hexagonal Sc$_{2}$(CN$_{2}$)$_{3}$ (P6$_{3}$22, hexagonal) / DD-r2SCANH / excess of the least direct gap over the band gap by DD-r2SCANH 0.08 eV
monoclinic Si$_{3}$P$_{2}$ (C2/m, monoclinic), temperature: 300 / Boltzmann equation in PET-MAD, on a structure that the potential relaxed and DFT didn't / share of the lattice thermal conductivity that is tunnelling between modes at 300 K by the Boltzmann equation in a learned potential 0.0 % / share of the heat-carrying phonons' scattering that is by four-phonon collisions at 300 K by the Boltzmann equation in a learned potential 6 % / free path beyond which half of the heat is carried at 300 K by the Boltzmann equation in a learned potential 192.0 nm
GeBrF (P21/c) / a fit to the RPA's screening (on r2SCAN's bands) / inverse range of the screening 1.20 Å⁻¹
ilmenite NaSbO$_{3}$ / r2SCAN+rVV10 / lowest optical vibration at Γ 158 cm⁻¹ / highest vibration at Γ, with the longitudinal shift 699 cm⁻¹
orthorhombic CdInBr$_{3}$ (Pnma, orthorhombic) / an independent-particle absorption spectrum (r2SCAN+rVV10, shifted to HSE06's gap) / electronic permittivity by independent particles 4.96 / long-wave birefringence by independent particles 0.007 / long-wave refractive index by independent particles 2.23 / Abbe number 11.8 / spread of the onset of absorption between polarisations 0.48 eV / calculated height of the onset of absorption above the band gap 0.45 eV
orthorhombic Sr$_{2}$RhIr$_{4}$B$_{4}$ (Fmmm, orthorhombic) / isotropic Eliashberg theory in r2SCAN / superconducting temperature by isotropic Eliashberg theory 8.1 K
hexagonal ordered Na$_{0.5}$Li$_{0.5}$Ga$_{2}$ (P6/mmm, hexagonal) / DFT (r2SCAN) / formation energy -0.23 eV/atom
hexagonal SrPdP (P$\bar{6}$m2, hexagonal) / DFT (r2SCAN) / density 5.65 g/cm³ / energy above competing phases -50 meV/atom / cohesive energy 4.21 eV/atom / states at Fermi level 0.42 per eV per atom
cubic Na$_{3}$TeF (Pm$\bar{3}$m, cubic) / DFT (r2SCAN) / static dielectric constant 9.3
rhombohedral Sc$_{2}$CuZn$_{3}$ (R$\bar{3}$m, rhombohedral) / isotropic Eliashberg theory in PBEsol / superconducting temperature by isotropic Eliashberg theory 0.6 K
NaBa2TcH6 (P-3m1) / DFT (PBEsol) / formation energy -0.40 eV/atom
rhombohedral MgS$_{2}$ (R$\bar{3}$m, rhombohedral) / DFT (r2SCAN) / calculated least direct gap 1.43 eV
hexagonal CsMo$_{3}$Te$_{3}$ (P6$_{3}$/m, hexagonal) / r2SCAN+rVV10 / net magnetic moment 0.00 μB/atom
monoclinic AlTi$_{3}$S$_{6}$ (C2/m, monoclinic) / DFT (r2SCAN) / net magnetic moment 0.00 μB/atom
rhombohedral RbPt$_{2}$S$_{3}$ (R$\bar{3}$m, rhombohedral) / hybrid DFT (HSE06) / calculated band gap 2.15 eV
cubic NbTc$_{2}$Ge (Fm$\bar{3}$m, cubic) / phonons alone in r2SCAN, at 300 K / mean free path of electrons at 300 K in r2SCAN 9.2 nm
monoclinic Hg$_{2}$SCN (C2/m, monoclinic) / optB88-vdW / net magnetic moment 0.00 μB/atom
trigonal Pt$_{3}$SbTe$_{2}$ (P$\bar{3}$m1, trigonal) / r2SCAN+rVV10 / spin polarisation of the current, negative for the minority spin 0.0 % / root-mean-square Fermi velocity 7.50 10⁵ m/s / lowest plasma frequency of any direction 3.51 eV / resistivity times mean free path 13.1 10⁻¹⁶ Ω m² / resistivity times mean free path, along the best axis 10.2 10⁻¹⁶ Ω m² / resistivity times mean free path, along the worst axis 30.6 10⁻¹⁶ Ω m²
tetragonal ordered In$_{0.5}$Al$_{0.5}$Sb (P$\bar{4}$m2, tetragonal), gap: HSE06, wavelength: 589, thickness: 500 / an independent-particle absorption spectrum (r2SCAN+rVV10, shifted to HSE06's gap) / calculated height of the onset of absorption above the band gap 0.10 eV / spread of the onset of absorption between polarisations 0.18 eV / absorption coefficient at 589 nm 7.71 per μm / limiting solar efficiency of a film 500 nm thick 29.6 % / refractive index at 589 nm 4.37 / birefringence at 589 nm 0.048
CaPd2Al2 (I4/mmm) / r2SCAN, for the best-conducting or the mean polarisation (remark: above a zero of ε1 at 7.34 eV that is too damped to count) / energy of the lowest plasmon for the best-conducting or the mean polarisation 11.77 eV
ζ-V2O5 (C2/m) / r2SCAN+rVV10 / density 3.54 g/cm³ / energy above competing phases 32 meV/atom / cohesive energy 5.92 eV/atom; vs measured: V2O5 (Pmmn): cohesive energy 5.56 eV per atom; V2O5 (α, Pmmn): density 3.4 g/cm³
Zr3InN (Imma) / DFT (PBEsol) / calculated band gap 0.00 eV
La2AcTaO7 (Cmcm) / DFT (r2SCAN) / volume 15.4 Å³/atom
trigonal Ag$_{2}$SeO$_{3}$ (P31m, trigonal) / rev-vdW-DF2 / net magnetic moment 0.00 μB/atom
tetragonal LuInAl$_{2}$ (P4/mmm, tetragonal) / DFT (PBE) / density 7.02 g/cm³ / energy above competing phases 58 meV/atom / cohesive energy 3.66 eV/atom / states at Fermi level 0.40 per eV per atom
hexagonal Sr$_{2}$Pt$_{2}$I (P6$_{3}$/mmc, hexagonal) / r2SCAN+rVV10 / density 7.63 g/cm³ / energy above competing phases -1 meV/atom / cohesive energy 4.72 eV/atom / states at Fermi level 0.46 per eV per atom
KSmO2 (R-3m) / DFT (PBEsol) / rise of pressure for each kelvin at fixed volume and 300 K by PBEsol 3.27 MPa/K / absolute value of the mean linear thermal expansion at 300 K by PBEsol 14.2 10⁻⁶/K
Re3SnSbAs5 (Fmm2) / r2SCAN+rVV10 / static dielectric constant 31.9
Lu2YS4 (C2/m) / DFT (PBEsol) / calculated band gap 0.00 eV
monoclinic TlCrSn$_{2}$Se$_{6}$ (C2/m, monoclinic) / r2SCAN+rVV10 / electron mass in the lightest direction 0.32 mₑ / electron mass in the heaviest direction 0.90 mₑ / density-of-states mass of the electrons 0.51 mₑ / electrons' distance to the next band at their edge 0.84 eV / electrons' least distance to the next band, among the states near their edge 0.35 eV / hole mass in the lightest direction 0.21 mₑ
cubic LiZrRuRh (F$\bar{4}$3m, cubic) / r2SCAN+rVV10, from the optical spectrum / plasma energy of the free electrons 5.42 eV
tetragonal CdMoTeO$_{6}$ (P$\bar{4}$2$_{1}$m, tetragonal) / r2SCAN+D4 (remark: without LO-TO splitting) / highest zone-center phonon frequency 972 cm-1